crystal, system, method, remark, result
gas-phase reaction Zn(SMe)2 → Zn(SMe) + SMe, -, ωB97M-V//PBE0-D3(BJ), not checked against measurements, "ΔH_diss(298 K) of the bond 317.6 kJ mol⁻¹; reaction Gibbs energy, Δ_rG, at T = 298 K and p = 1 bar 269 kJ mol⁻¹; reaction Gibbs energy, Δ_rG, at T = 500 K and p = 1 bar 233 kJ mol⁻¹; reaction Gibbs energy, Δ_rG, at T = 700 K and p = 1 bar 198 kJ mol⁻¹"
gas-phase reaction ReCp(CO)2(PEt3) → ReCp(CO)(PEt3) + CO, -, r2SCAN-D4//PBE0-D3(BJ), not checked against measurements, ΔH_diss(298 K) of the bond 322.7 kJ mol⁻¹
gas-phase reaction SiMe3Br → SiMe2Br + Me, -, ωB97M-V//PBE0-D3(BJ), -, "ΔH_diss(298 K) of the bond 394.1 kJ mol⁻¹; reaction Gibbs energy, Δ_rG, at T = 298 K and p = 1 bar 342 kJ mol⁻¹; reaction Gibbs energy, Δ_rG, at T = 500 K and p = 1 bar 307 kJ mol⁻¹; reaction Gibbs energy, Δ_rG, at T = 700 K and p = 1 bar 272 kJ mol⁻¹"
the gas-phase reaction Hf(iBu)(NMe2)3 → Hf(NMe2)3 + iBu, -, ωB97M-V//PBE0-D3(BJ), not checked against measurements, "ΔH_diss(298 K) of the bond 326.2 kJ mol⁻¹; reaction Gibbs energy, Δ_rG, at T = 298 K and p = 1 bar 268 kJ mol⁻¹; reaction Gibbs energy, Δ_rG, at T = 500 K and p = 1 bar 225 kJ mol⁻¹; reaction Gibbs energy, Δ_rG, at T = 700 K and p = 1 bar 183 kJ mol⁻¹"
the gas-phase reaction NiI → Ni + I, -, ωB97M-V//PBE0-D3(BJ), spin-orbit coupling is treated only roughly; a ground state's spin is unsure, "ΔH_diss(298 K) of the bond 265.1 kJ mol⁻¹; reaction Gibbs energy, Δ_rG, at T = 298 K and p = 1 bar 236 kJ mol⁻¹; reaction Gibbs energy, Δ_rG, at T = 500 K and p = 1 bar 216 kJ mol⁻¹; reaction Gibbs energy, Δ_rG, at T = 700 K and p = 1 bar 196 kJ mol⁻¹"
gas-phase reaction GeF4(OMe2) → GeF4 + Me2O, -, ωB97M(2)//PBE0-D3(BJ), not checked against measurements, ΔH_diss(298 K) of the bond 43.1 kJ mol⁻¹
gas-phase reaction AlMe2(vinyl) → AlMe2 + vinyl, -, ωB97M(2)//PBE0-D3(BJ), not checked against measurements, ΔH_diss(298 K) of the bond 390.1 kJ mol⁻¹
gas-phase reaction WOCl4(thf) → WOCl4 + THF, thf: tetrahydrofuran, r2SCAN-D4//PBE0-D3(BJ), this method missed its lab check, ΔH_diss(298 K) of the bond 76.2 kJ mol⁻¹
the gas-phase reaction Bi(OEt)3 → Bi(OEt)2 + OEt, -, PBE0-D3(BJ), not checked against measurements, ΔH_diss(298 K) of the bond 254.6 kJ mol⁻¹; ΔS_rxn at 298 K and 1 bar 188 J/(mol K)
gas-phase reaction HfI4 → HfI3 + I, -, ωB97M(2)//PBE0-D3(BJ), not checked against measurements, ΔH_diss(298 K) of the bond 360.2 kJ mol⁻¹
gas-phase reaction Hf(NMe2)2(OH)2 → Hf(NMe2)(OH)2 + NMe2, -, ωB97M-V//PBE0-D3(BJ), not checked against measurements, "ΔH_diss(298 K) of the bond 376.2 kJ mol⁻¹; reaction Gibbs energy, Δ_rG, at T = 298 K and p = 1 bar 325 kJ mol⁻¹; reaction Gibbs energy, Δ_rG, at T = 500 K and p = 1 bar 290 kJ mol⁻¹; reaction Gibbs energy, Δ_rG, at T = 700 K and p = 1 bar 256 kJ mol⁻¹"
gas-phase reaction FeI2 → FeI + I, -, PBE0-D3(BJ), a ground state's spin is unsure, ΔH_diss(298 K) of the bond 332.1 kJ mol⁻¹; ΔS_rxn at 298 K and 1 bar 123 J/(mol K)
gas-phase reaction GaMe2(OtBu) → GaMe2 + OtBu, -, ωB97M(2)//PBE0-D3(BJ), not checked against measurements, ΔH_diss(298 K) of the bond 410.3 kJ mol⁻¹
the gas-phase reaction GaEt3(NHMe2) → GaEt3 + HNMe2, -, r2SCAN-D4//PBE0-D3(BJ), this method missed its lab check, ΔH_diss(298 K) of the bond 85.5 kJ mol⁻¹
the gas-phase reaction IrCp(C2H4)(CO) → IrCp(CO) + C2H4, -, r2SCAN-D4//PBE0-D3(BJ), not checked against measurements; a ground state's spin is unsure, ΔH_diss(298 K) of the bond 248.8 kJ mol⁻¹
the gas-phase reaction W(CO)5(CNMe) → W(CO)4(CNMe) + CO, CNMe: methyl isocyanide, ωB97M-V//PBE0-D3(BJ), this method missed its lab check, "ΔH_diss(298 K) of the bond 182.4 kJ mol⁻¹; reaction Gibbs energy, Δ_rG, at T = 298 K and p = 1 bar 128 kJ mol⁻¹; reaction Gibbs energy, Δ_rG, at T = 500 K and p = 1 bar 90 kJ mol⁻¹; reaction Gibbs energy, Δ_rG, at T = 700 K and p = 1 bar 53 kJ mol⁻¹"
gas-phase reaction SnH2Cl2 → SnH2Cl + Cl, -, ωB97M-V//PBE0-D3(BJ), -, "ΔH_diss(298 K) of the bond 381.6 kJ mol⁻¹; reaction Gibbs energy, Δ_rG, at T = 298 K and p = 1 bar 341 kJ mol⁻¹; reaction Gibbs energy, Δ_rG, at T = 500 K and p = 1 bar 312 kJ mol⁻¹; reaction Gibbs energy, Δ_rG, at T = 700 K and p = 1 bar 284 kJ mol⁻¹"
gas-phase reaction PMe2(iBu) → PMe2 + iBu, -, ωB97M(2)//PBE0-D3(BJ), -, ΔH_diss(298 K) of the bond 307.6 kJ mol⁻¹
gas-phase reaction NHCl2 → NHCl + Cl, -, ωB97M(2)//PBE0-D3(BJ), not checked against measurements, ΔH_diss(298 K) of the bond 198.5 kJ mol⁻¹
the gas-phase reaction AsEt3 → AsEt2 + Et, -, r2SCAN-D4//PBE0-D3(BJ), -, ΔH_diss(298 K) of the bond 234.8 kJ mol⁻¹
gas-phase reaction WCl5(NHMe2) → WCl5 + HNMe2, -, CCSD(T)//PBE0-D3(BJ), spin-orbit coupling is treated only roughly, ΔH_diss(298 K) of the bond 132.9 kJ mol⁻¹
gas-phase reaction POCl3 → POCl2 + Cl, -, ωB97M-V//PBE0-D3(BJ), -, "ΔH_diss(298 K) of the bond 363.1 kJ mol⁻¹; reaction Gibbs energy, Δ_rG, at T = 298 K and p = 1 bar 317 kJ mol⁻¹; reaction Gibbs energy, Δ_rG, at T = 500 K and p = 1 bar 286 kJ mol⁻¹; reaction Gibbs energy, Δ_rG, at T = 700 K and p = 1 bar 255 kJ mol⁻¹"
gas-phase reaction LaCp3(SMe2) → LaCp3 + Me2S, -, r2SCAN-D4//PBE0-D3(BJ), not checked against measurements, ΔH_diss(298 K) of the bond 67.2 kJ mol⁻¹
gas-phase reaction GeI2 → GeI + I, -, PBE0-D3(BJ), spin-orbit coupling is treated only roughly, ΔH_diss(298 K) of the bond 260.2 kJ mol⁻¹; ΔS_rxn at 298 K and 1 bar 113 J/(mol K)